{"compound": "Mo2ScO6", "space_group": "P21/c", "method": "r²SCAN", "bulk modulus [GPa]": 222}
{"compound": "NiGd2O4", "space_group": "I4/mmm", "method": "r2SCAN+U+rVV10", "max. atomic moment [μ_B]": 6.83, "J_s [T]": 0.00, "FM stabilisation energy against the most favourable competing order [meV per magnetic atom]": -60}